Computed values

We ran HSE06 on a neutral Ru vacancy in SrLaRu2Si2 (P4mm) (24-atom cell) and found that its density of electronic states g(E) within roughly 0.4 eV on either side of the Fermi level is 0.516 states/eV per atom.
When orthorhombic YbCu4Al8 (Immm) is calculated with SCAN+rVV10, the density of electronic states g(E) within roughly 0.4 eV on either side of the Fermi level is 0.223 states/eV per atom.
We ran r2SCAN on the Si_Ge defect in hexagonal Ti4AlGeC2 (P-6m2) (1 in 4) and found that its density of electronic states g(E) within roughly 0.4 eV on either side of the Fermi level is 0.378 states/eV per atom.
When a neutral B interstitial in Sc2NO (R-3m) (28-atom cell) is calculated with mBEEF, the density of electronic states g(E) within roughly 0.4 eV on either side of the Fermi level is 0.209 states/eV per atom.
When BaSrMg4 (F-43m) is calculated with rMS-RPBEl, the density of electronic states g(E) within roughly 0.4 eV on either side of the Fermi level is 0.802 states/eV per atom.
When tetragonal BaZn3Al4 (P4/mmm) is calculated with r²SCAN+rVV10+SOC, the density of electronic states g(E) within roughly 0.4 eV on either side of the Fermi level is 0.312 states/eV per atom.
We ran N12 on monoclinic Ca2Au3Sn2 (C2/m) and found that its density of electronic states g(E) within roughly 0.4 eV on either side of the Fermi level is 0.335 states/eV per atom.
We ran HSE06 on the neutral Pd_i defect in trigonal BaPdSbO6 (P312) (27-atom cell) and found that its density of electronic states g(E) within roughly 0.4 eV on either side of the Fermi level is 0.099 states/eV per atom.
We ran HSE06 on the Au_Rh defect (site 2 of 2) in tetragonal VRh6Al (P4/mmm) (1 in 24) and found that its density of electronic states g(E) within roughly 0.4 eV on either side of the Fermi level is 0.473 states/eV per atom.
When orthorhombic NbPdSi (Pnma) is calculated with HSE12s, the density of electronic states g(E) within roughly 0.4 eV on either side of the Fermi level is 0.428 states/eV per atom.
When tetragonal Y3Au2Al (P4/mmm) is calculated with HSE12+SOC, the density of electronic states g(E) within roughly 0.4 eV on either side of the Fermi level is 0.383 states/eV per atom.
We ran r2SCAN on Ti3TaCu2 (P4/mmm) (remark: doubtful: this method may have relaxed the cell to another structure than the given one) and found that its density of electronic states g(E) within roughly 0.4 eV on either side of the Fermi level is 1.103 states/eV per atom, its Voigt–Reuss–Hill shear modulus is 28.02 GPa, its E_VRH is 78.95 GPa, its c11 is 184.2 GPa, its c12 is 102.0 GPa and its c13 is 145.6 GPa.
We ran r²SCAN+SOC on the neutral V_Ti defect (next to 3 C and 3 N) in rhombohedral Ti4NbCN4 (R-3m) (40-atom cell) and found that its density of electronic states g(E) within roughly 0.4 eV on either side of the Fermi level is 0.330 states/eV per atom.
When the neutral Te_Ga defect in trigonal In2GaTe3 (P-3m1) (24-atom cell) is calculated with LAK (remark: doubtful), the density of electronic states g(E) within roughly 0.4 eV on either side of the Fermi level is 0.418 states/eV per atom.
We ran OFR2 on orthorhombic ZrNiGe (Pnma) and found that its density of electronic states g(E) within roughly 0.4 eV on either side of the Fermi level is 0.469 states/eV per atom.
When tetragonal Sc3Cu2Al (P4/mmm) is calculated with r2SCAN, the density of electronic states g(E) within roughly 0.4 eV on either side of the Fermi level is 0.637 states/eV per atom.
We ran HSE06 on the neutral N_i defect in tetragonal Mg2AuAg (P4/mmm) (32-atom cell) and found that its density of electronic states g(E) within roughly 0.4 eV on either side of the Fermi level is 0.253 states/eV per atom.
When the Si_Ga defect (site 1 of 4) in tetragonal Mg2Ga9Al (P4/mmm) (1 in 18) is calculated with r2SCAN, the density of electronic states g(E) within roughly 0.4 eV on either side of the Fermi level is 0.361 states/eV per atom.
When the Ti_Y defect in tetragonal YZrN2 (P4/mmm) (1 in 8) is calculated with HISS, the density of electronic states g(E) within roughly 0.4 eV on either side of the Fermi level is 0.198 states/eV per atom.
When the Y_Ca defect in rhombohedral Ca2Pd3Ag (R-3m) (25% Y) is calculated with LDA, the density of electronic states g(E) within roughly 0.4 eV on either side of the Fermi level is 0.419 states/eV per atom.
We ran HSE03 on the neutral V_La defect (next to 3 Ag and 10 Mg) in orthorhombic Mg4La2PtAg (Amm2) (32-atom cell) and found that its density of electronic states g(E) within roughly 0.4 eV on either side of the Fermi level is 0.521 states/eV per atom.
We ran PBEsol on a neutral Cu vacancy in TiIrCuAl (F-43m) (32-atom cell) and found that its density of electronic states g(E) within roughly 0.4 eV on either side of the Fermi level is 0.678 states/eV per atom.
When a neutral O interstitial in PtNi2B (Cmcm) (24-atom cell) is calculated with PBEsol+U, the density of electronic states g(E) within roughly 0.4 eV on either side of the Fermi level is 0.456 states/eV per atom.
When L12 Fe3Ga is calculated with PBEsol, the density of electronic states g(E) within roughly 0.4 eV on either side of the Fermi level is 0.693 states/eV per atom, the spin polarization around the Fermi energy is -14.73 %, the Voigt–Reuss–Hill shear modulus is 65.84 GPa, the E_VRH is 177.1 GPa, the c11 is 217.8 GPa and the c12 is 176.2 GPa.
When trigonal Ba3Ta2TiO9 (P-3m1) is calculated with HSE06, the density of electronic states g(E) within roughly 0.4 eV on either side of the Fermi level is 0.186 states/eV per atom.
We ran r2SCAN on cubic Zr4FeRu3Co16 (P-43m) and found that its density of electronic states g(E) within roughly 0.4 eV on either side of the Fermi level is 0.975 states/eV per atom, its spin polarization around the Fermi energy is -57.07 %, its largest local spin magnetic moment μ_spin is 3.168 μ_B and its mixing energy relative to ZrFeCo4 and ZrRuCo4 in the F-43m structure is -1.598 meV per atom.
We ran HISS+SOC on the Hf_Ti defect (site 5 of 5) in orthorhombic Ti7VSi8 (Pmmm) (7.14% Hf) and found that its density of electronic states g(E) within roughly 0.4 eV on either side of the Fermi level is 0.391 states/eV per atom.
We ran PBEsol on the neutral Pt_Y defect in orthorhombic Y2RhPt5 (Pbam) (32-atom cell) and found that its density of electronic states g(E) within roughly 0.4 eV on either side of the Fermi level is 0.823 states/eV per atom.
We ran r²SCAN-L on monoclinic Pt2Te3 (C2/m) and found that its density of electronic states g(E) within roughly 0.4 eV on either side of the Fermi level is 0.346 states/eV per atom.
When the P_Ge defect in rhombohedral GeSi12C (R3m) (1 in 4) is calculated with HSE06, the density of electronic states g(E) within roughly 0.4 eV on either side of the Fermi level is 0.099 states/eV per atom.
We ran r2SCAN on triclinic Cu2Co2Cl6IBr (P1) and found that its density of electronic states g(E) within roughly 0.4 eV on either side of the Fermi level is 0.584 states/eV per atom, its spin polarization around the Fermi energy is -65.83 % and its largest local spin magnetic moment μ_spin is 2.636 μ_B.
We ran TM on tetragonal LuAg2O4 (I4_1/a) and found that its density of electronic states g(E) within roughly 0.4 eV on either side of the Fermi level is 0.523 states/eV per atom.